{"compound": "InPd4Sb3", "space_group": "#44", "method": "DFT-r2SCAN", "lattice parameter along the a axis [Å]": 4.079, "unit cell dimension b [Å]": 11.36, "c lattice constant [Å]": 7.030, "D_calc [g/cc]": 9.232, "nearest-neighbor distance averaged over all atoms [Å]": 2.714, "avg. distance from Sb to its 6 NNs [Å]": 2.734}
{"compound": "Mn2CoAl", "space_group": "#216", "system": "silicon dopant on an aluminum site, 1/8 substitution", "method": "DFT-r2SCAN", "lattice parameter along the a axis [Å]": 5.901, "average bond length at the dopant site (8 nearest neighbors) [Å]": 2.499, "change in average atomic volume [%]": -0.288}
{"compound": "MnPd2Au", "space_group": "P4/mmm", "method": "DFT-r2SCAN", "lattice parameter along the a axis [Å]": 4.006, "c lattice constant [Å]": 3.855}
{"compound": "AgCu2BiF8", "space_group": "I422", "system": "Fe substituting for Cu, 1 in 4", "method": "DFT-r2SCAN", "lattice parameter along the a axis [Å]": 5.543, "c lattice constant [Å]": 10.56, "average bond length at the dopant site (4 nearest neighbors) [Å]": 1.952, "change in average atomic volume [%]": 0.678}
{"compound": "Ag3SiTe4", "space_group": "#121", "system": "arsenic dopant on a silicon site, 1/5 substitution", "method": "DFT-r2SCAN", "lattice parameter along the a axis [Å]": 6.260, "c lattice constant [Å]": 12.55, "average bond length at the dopant site (4 nearest neighbors) [Å]": 2.645, "change in average atomic volume [%]": 0.629}
{"compound": "1T-hafnium diselenide", "space_group": "#164", "system": "rhenium dopant on a hafnium site, 1/18 substitution", "method": "r2SCAN+rVV10", "lattice parameter along the a axis [Å]": 3.744, "c lattice constant [Å]": 6.200, "average bond length at the dopant site (6 nearest neighbors) [Å]": 2.586, "change in average atomic volume [%]": -0.722}
{"compound": "L12 TaCo3", "system": "nickel dopant on a cobalt site, 1/24 substitution", "method": "DFT-PBEsol", "lattice parameter along the a axis [Å]": 3.591, "average bond length at the dopant site (12 nearest neighbors) [Å]": 2.545, "change in average atomic volume [%]": 0.112}
{"compound": "Ca2Pt3AlSi4", "space_group": "#21", "system": "palladium dopant on a platinum site (4-fold site), 1/9 substitution", "method": "DFT-r2SCAN", "lattice parameter along the a axis [Å]": 5.808, "unit cell dimension b [Å]": 5.831, "c lattice constant [Å]": 10.35, "average bond length at the dopant site (4 nearest neighbors) [Å]": 2.565, "change in average atomic volume [%]": 0.271}
{"compound": "Ta5Rh", "space_group": "#65", "method": "DFT-r2SCAN", "lattice parameter along the a axis [Å]": 3.274, "unit cell dimension b [Å]": 13.63, "c lattice constant [Å]": 4.615, "D_calc [g/cc]": 16.25, "nearest-neighbor distance averaged over all atoms [Å]": 2.780, "minimum nearest-neighbour distance [Å]": 2.760}
{"compound": "RbCuF3", "space_group": "I4/mcm", "method": "DFT-r2SCAN", "lattice parameter along the a axis [Å]": 5.936, "c lattice constant [Å]": 7.910, "D_calc [g/cc]": 4.910, "nearest-neighbor distance averaged over all atoms [Å]": 2.104, "minimum nearest-neighbour distance [Å]": 1.884, "lab value": "a = 6.001, c = 7.894 Å (tetragonal distorted perovskite)"}
{"compound": "MgPb2I6", "space_group": "#12", "method": "HSE06+D3", "lattice parameter along the a axis [Å]": 16.50, "unit cell dimension b [Å]": 4.425, "c lattice constant [Å]": 10.59, "D_calc [g/cc]": 5.312, "nearest-neighbor distance averaged over all atoms [Å]": 3.058, "lattice angle β of the conventional cell [°]": 104.1}
{"compound": "Rb2Zn3O4", "space_group": "#15", "method": "DFT-r2SCAN", "lattice parameter along the a axis [Å]": 15.22, "unit cell dimension b [Å]": 6.488, "c lattice constant [Å]": 5.743}